DFT results

rev-vdW-DF2 run on CCHCHCHC(C)CHC(ads) → CCHC(C)CHCHCC(ads) + H(ads) on Ru(0001) at a CO precoverage of 3.9 nm⁻², simulation cell of 1.02 nm² in the surface plane (remark: this method missed its lab check on clean surfaces' barriers; the barrier may be too high, as the path starts above the reactants' lowest state) finished: activation barrier from the adsorbed reactant = 1.59 eV, reverse activation barrier from the separately adsorbed products = 0.99 eV, energy of the transition state less that on the clean surface, both relative to the gas = 0.18 eV
RPBE//rev-vdW-DF2 run on CHNH(a) → CH(a) + NH(a) on the Si-terminated (111) surface of TiSi₂ with the C54 structure (remark: the surface itself rearranges) finished: activation barrier from the adsorbed reactant = 1.14 eV
optB88-vdW//rev-vdW-DF2 run on CHCHCO(ads) → C₂H₂(ads) + CO(ads) on Rh(211) (remark: the same calculation in rev-vdW-DF2 missed its lab check) finished: activation barrier from the adsorbed reactant = 0.51 eV
RPBE//rev-vdW-DF2 run on cyclo[C(O)CH₂CHCHCHCHCHCH]* → cyclo[C(O)CHCHCHCHCHCHCH]* + H* on Cu(111) (remark: the reactant is unbound in this method, so this means little) finished: activation barrier from the adsorbed reactant = 1.04 eV
optB88-vdW//rev-vdW-DF2 run on reaction Al(acac)(CH3)2* → Al(acac)(CH3)* + CH3* on Al/Ir-terminated IrAl(110), acac: acetylacetonate (remark: the same calculation in rev-vdW-DF2 missed its lab check; a bond is so stretched that an adsorbate may be little more than its pieces) finished: activation barrier from the adsorbed reactant = 0.29 eV
r2SCAN+rVV10//rev-vdW-DF2 run on SiBrI₂* → SiI₂* + Br* on the Si-terminated NbSi₂(101̄2) surface (remark: the same calculation in rev-vdW-DF2 missed its lab check) finished: activation barrier from the adsorbed reactant = 0.27 eV
rev-vdW-DF2 run on scission of CH₃CHC* into CH₂CHC* and H* on γ-TiAl(110) terminated by Al (remark: this method missed its lab check) finished: activation barrier from the adsorbed reactant = 1.16 eV
RPBE//rev-vdW-DF2 run on the reaction Hf(HBr)NBr* → HfNBr* + HBr* on Hf/N-terminated HfN(100) (remark: the program warned about an electronic state; freeing the products takes more than this barrier; a reactant or product has no intact minimum; further bonds break past the saddle) finished: activation barrier from the adsorbed reactant = 0.14 eV
r2SCAN+rVV10//rev-vdW-DF2 run on reaction cyclo[C(CH2CH3)CH2CH2CHCH]* → EtCpH* + H* on Ni/Si-terminated NiSi(111), EtCpH: 1-ethylcyclopentadiene (remark: the same calculation in rev-vdW-DF2 missed its lab check) finished: activation barrier from the adsorbed reactant = 1.29 eV
r2SCAN+rVV10//rev-vdW-DF2 run on the reaction C2H5* → CH3* + CH2* on Mo(321) (remark: the same calculation in rev-vdW-DF2 missed its lab check) finished: activation barrier from the adsorbed reactant = 1.42 eV
r2SCAN+rVV10//rev-vdW-DF2 run on H-transfer step from adsorbed CH₃CH₂OH to the Ir(111) surface, CH₃CH₂OH* → CH₃CHOH* + H* (remark: the same calculation in rev-vdW-DF2 missed its lab check) finished: activation barrier from the adsorbed reactant = 0.70 eV, energy of the transition state relative to the gas-phase reactant = -0.30 eV
r2SCAN+rVV10//rev-vdW-DF2 run on the reaction TiCpNCl* → TiCpCl* + N* on N/Ti-terminated TiN(100) (remark: the same calculation in rev-vdW-DF2 missed its lab check) finished: activation barrier from the adsorbed reactant = 2.71 eV
rev-vdW-DF2 run on CN* dissociation to C* and N* on the Al/Sc termination of Al₃Sc(111) (remark: this method missed its lab check; the surface itself rearranges) finished: activation barrier from the adsorbed reactant = 0.72 eV
RPBE//rev-vdW-DF2 run on formation of cyclo[C(CH)CCCHCH]* and H* from cyclo[C(CH)CCHCHCH]* on the Si termination of PtSi(011) (lattice constants b < a < c) finished: activation barrier from the adsorbed reactant = 2.67 eV
r2SCAN+rVV10//rev-vdW-DF2 run on formation of Ta(HCl)(NH)Cl₃* from Ta(NH₂)Cl₄* on the N-terminated (101̄1) facet of ε-phase TaN (remark: the same calculation in rev-vdW-DF2 missed its lab check; a bond is so stretched that an adsorbate may be little more than its pieces; the barrier may be far too high, as the path may not begin at the reactant's lowest pose) finished: activation barrier from the adsorbed reactant = 1.78 eV
r2SCAN+rVV10//rev-vdW-DF2 run on CHCC* dissociation to CH* + C2* on Al₃Ti(110)-Al (remark: the same calculation in rev-vdW-DF2 missed its lab check) finished: activation barrier from the adsorbed reactant = 1.76 eV
RPBE//rev-vdW-DF2 run on MoCl₄* dissociation to MoCl₃* + Cl* over the hexagonal MoSi₂(101̄1) surface with Si termination (remark: the surface itself rearranges; the barrier may be too low, as DFT didn't follow the whole path) finished: activation barrier from the adsorbed reactant = 0.17 eV, energy of the transition state relative to the gas-phase reactant = -0.61 eV
r2SCAN+rVV10//rev-vdW-DF2 run on H loss from cyclic C(CH₂CH₃)CH₂CH₂CH₂CH₂* to cyclic C(CH₂CH₃)CH₂CH₂CH₂CH* and adsorbed H on Si-terminated CoSi₂(111) (remark: the same calculation in rev-vdW-DF2 missed its lab check) finished: activation barrier from the adsorbed reactant = 1.07 eV
rev-vdW-DF2 run on SiCl₂CH₂CHCH₂* → SiClCH₂CHCH₂* + Cl* on the Si-terminated NiSi₂(111) surface (remark: this method missed its lab check) finished: activation barrier from the adsorbed reactant = 0.67 eV
optB88-vdW//rev-vdW-DF2 run on the reaction Ta((CH3)3CN)(N(CH3)2)3* → Ta((CH3)3CN)(CH3NCH2)(N(CH3)2)2* + H* on Si-terminated TaSi2(10-12) (remark: the same calculation in rev-vdW-DF2 missed its lab check) finished: activation barrier from the adsorbed reactant = 1.34 eV, energy of the transition state relative to the gas-phase reactant = -1.06 eV
rev-vdW-DF2 run on CH₃C(C)N* → CH₂C(C)N* + H* on the Al-terminated Al₃Ta(110) surface (remark: this method missed its lab check) finished: activation barrier from the adsorbed reactant = 1.44 eV
RPBE//rev-vdW-DF2 run on decomposition of adsorbed Al(Me-amd)(CH₃)₂ to surface-bound Al(Me-amd)(CH₃) and CH₃ fragments over Al/Rh-terminated RhAl(110), Me-amd: N,N'-dimethylacetamidinate (remark: the reactant is unbound in this method, so this means little) finished: activation barrier from the adsorbed reactant = 0.24 eV
optB88-vdW//rev-vdW-DF2 run on the reaction MoO(NH2)Cl4* → MoO(NH2)Cl3* + Cl* on Mo/N-terminated β-Mo2N(001) (remark: the same calculation in rev-vdW-DF2 missed its lab check) finished: activation barrier from the adsorbed reactant = 0.05 eV